First-principles data

Formula & Case & Method & Remark & Maximum total electron-impact ionization cross section [Å²] & Peak position of the electron-impact ionization cross section [eV] \\
\hline
gaseous GeMe2(NH2) & name: amidodimethylgermanium & binary-encounter-Bethe (BEB) theory on Hartree-Fock orbitals with an ωB97M-V threshold & not checked against measurements & 12.1 & 69 \\
gaseous AlH2(hmds) & name: (bis(trimethylsilyl)amido)dihydridoaluminium & binary-encounter-Bethe (BEB) theory on Hartree-Fock orbitals with an ωB97M-V threshold & not checked against measurements & 28.6 & 70 \\
gaseous RuOF & name: fluorooxoruthenium & binary-encounter-Bethe (BEB) theory on Hartree-Fock orbitals with an ωB97M-V threshold & not checked against measurements; Hartree-Fock's electronic state may differ from DFT's; a ground state's spin is unsure & 6.87 & 100 \\
gaseous ZnH(NH2) & name: amidohydridozinc & binary-encounter-Bethe (BEB) theory on Hartree-Fock orbitals with an ωB97M-V threshold & not checked against measurements & 6.03 & 80 \\
gaseous SbBr2(NH2) & name: amidodibromoantimony & binary-encounter-Bethe (BEB) theory on Hartree-Fock orbitals with an ωB97M-V threshold & not checked against measurements & 14.4 & 63 \\
gaseous ZnBr2 & name: zinc dibromide & binary-encounter-Bethe (BEB) theory on Hartree-Fock orbitals with an ωB97M-V threshold & not checked against measurements & 10.5 & 65 \\
gaseous LaF3 & name: lanthanum trifluoride & binary-encounter-Bethe (BEB) theory on Hartree-Fock orbitals with an ωB97M-V threshold & not checked against measurements; Hartree-Fock's electronic state may differ from DFT's & 7.43 & 108 \\
gaseous Mo(EtCp)(CO)(NO) & name: carbonyl(ethylcyclopentadienyl)(nitrosyl)molybdenum & binary-encounter-Bethe (BEB) theory on Hartree-Fock orbitals with an ωB97M-V threshold & not checked against measurements; its ionization threshold is unsure; Hartree-Fock's electronic state may differ from DFT's & 26.2 & 78 \\
gaseous Ge(SH) & name: (sulfanyl)germanium & binary-encounter-Bethe (BEB) theory on Hartree-Fock orbitals with an ωB97M-V threshold & not checked against measurements & 8.38 & 53 \\
gaseous VCl2 & name: vanadium dichloride & binary-encounter-Bethe (BEB) theory on Hartree-Fock orbitals with an ωB97M-V threshold & not checked against measurements; Hartree-Fock's electronic state may differ from DFT's & 9.54 & 72 \\
gaseous RhBr & name: rhodium monobromide & binary-encounter-Bethe (BEB) theory on Hartree-Fock orbitals with an ωB97M-V threshold & not checked against measurements; its ionization threshold is unsure; Hartree-Fock's electronic state may differ from DFT's & 10.3 & 64 \\
gaseous ZnCl2(PH3) & name: dichloro(phosphine)zinc & binary-encounter-Bethe (BEB) theory on Hartree-Fock orbitals with an ωB97M-V threshold & not checked against measurements & 13.4 & 70 \\
gaseous RuFCl2 & name: dichlorofluororuthenium & binary-encounter-Bethe (BEB) theory on Hartree-Fock orbitals with an ωB97M-V threshold & not checked against measurements; Hartree-Fock's electronic state may differ from DFT's & 10.7 & 84 \\
gaseous Ni(EtCp)F & name: (ethylcyclopentadienyl)fluoronickel & binary-encounter-Bethe (BEB) theory on Hartree-Fock orbitals with an ωB97M-V threshold & not checked against measurements; its ionization threshold is unsure; Hartree-Fock's electronic state may differ from DFT's & 17.9 & 86 \\
gaseous Si(iPr)F2 & name: difluoro(isopropyl)silicon & binary-encounter-Bethe (BEB) theory on Hartree-Fock orbitals with an ωB97M-V threshold & not checked against measurements & 12.0 & 84 \\
gaseous ScHEt2 & name: diethylhydridoscandium & binary-encounter-Bethe (BEB) theory on Hartree-Fock orbitals with an ωB97M-V threshold & not checked against measurements; Hartree-Fock's electronic state may differ from DFT's & 15.7 & 70 \\
gaseous IrCl & name: iridium monochloride & binary-encounter-Bethe (BEB) theory on Hartree-Fock orbitals with an ωB97M-V threshold & not checked against measurements; its ionization threshold is unsure; Hartree-Fock's electronic state may differ from DFT's & 9.43 & 70 \\
gaseous PtCl(CO)2 & name: dicarbonylchloroplatinum & binary-encounter-Bethe (BEB) theory on Hartree-Fock orbitals with an ωB97M-V threshold & not checked against measurements; Hartree-Fock's electronic state may differ from DFT's & 13.2 & 84 \\
gaseous OsO2Cl2 & name: dichlorodioxoosmium & binary-encounter-Bethe (BEB) theory on Hartree-Fock orbitals with an ωB97M-V threshold & not checked against measurements; Hartree-Fock's electronic state may differ from DFT's & 12.0 & 85 \\
gaseous SnCl3(OSiH3) & name: trichloro(siloxo)tin & binary-encounter-Bethe (BEB) theory on Hartree-Fock orbitals with an ωB97M-V threshold & not checked against measurements & 16.6 & 72 \\
gaseous MoCl5(SH) & name: pentachloro(sulfanyl)molybdenum & binary-encounter-Bethe (BEB) theory on Hartree-Fock orbitals with an ωB97M-V threshold & not checked against measurements; Hartree-Fock's electronic state may differ from DFT's & 22.3 & 72 \\
gaseous WO2(OEt)2 & name: diethoxodioxotungsten & binary-encounter-Bethe (BEB) theory on Hartree-Fock orbitals with an ωB97M-V threshold & not checked against measurements; Hartree-Fock's electronic state may differ from DFT's & 19.0 & 89 \\
gaseous BCl2(NMe2) & name: dichloro(dimethylamino)borane & binary-encounter-Bethe (BEB) theory on Hartree-Fock orbitals with an ωB97M-V threshold & not checked against measurements & 15.0 & 75 \\
gaseous Ru(CO)5 & name: pentacarbonylruthenium & binary-encounter-Bethe (BEB) theory on Hartree-Fock orbitals with an ωB97M-V threshold & not checked against measurements; Hartree-Fock's electronic state may differ from DFT's & 17.3 & 94 \\